Simulation summary

IrCo₂Pt(100) slab [P4/nmm], t_film = 3.7 Å | DFT-PBEsol | DOS within ~0.2 eV of E_F: 1.564 states/eV per atom | spin polarisation of the electronic states near the Fermi level: -34.35 % | max. atomic spin moment m_s: 1.970 μB
YZn₃(001) slab [Pnma], t_film = 9.9 Å | DFT-r2SCAN | DOS within ~0.2 eV of E_F: 0.619 states/eV per atom
MgPt3 [Pm-3m], (111) surface, 9.0 Å film | DFT-r2SCAN (remark: doubtful) | DOS within ~0.2 eV of E_F: 0.846 states/eV per atom
HfCu₂(101̄1) slab [P6/mmm], t_film = 6.7 Å | r2SCAN+SOC | DOS within ~0.2 eV of E_F: 0.724 states/eV per atom
In₂AlBSb₄(010) slab [Cm], t_film = 6.4 Å | DFT-PBEsol | DOS within ~0.2 eV of E_F: 0.381 states/eV per atom
TaMn2Ge [Fm-3m], (110) surface, 6.2 Å film | DFT-PBEsol | DOS within ~0.2 eV of E_F: 0.759 states/eV per atom | spin polarisation of the electronic states near the Fermi level: -23.56 % | max. atomic spin moment m_s: 2.093 μB
Hf₂CuIn(100) slab [I4/mmm], t_film = 8.8 Å | DFT-PBEsol | DOS within ~0.2 eV of E_F: 0.875 states/eV per atom
TiAl3, (111) film, about 11 Å thick, with Co for the outermost Al | DFT-PBEsol | DOS within ~0.2 eV of E_F: 0.875 states/eV per atom
MnPdGa₂(110) slab [P4/mmm], t_film = 3.9 Å | HSE12s | DOS within ~0.2 eV of E_F: 0.350 states/eV per atom | spin polarisation of the electronic states near the Fermi level: -6.96 % | max. atomic spin moment m_s: 4.299 μB
Ti₂ZnGe₃, film, in (110) orientation,, slab thickness of about 8 Å, indexed in the ordered cell, Ti atoms nearest the surface replaced with Zr | HISS | DOS within ~0.2 eV of E_F: 0.292 states/eV per atom
NbZnGa [P4/nmm] | optB86b-vdW | DOS within ~0.2 eV of E_F: 0.233 states/eV per atom
TiTe₂ (titanium ditelluride) [P6₃mc], isolated sheet, 2 layers thick | r2SCAN+D3(BJ) | DOS within ~0.2 eV of E_F: 0.414 states/eV per atom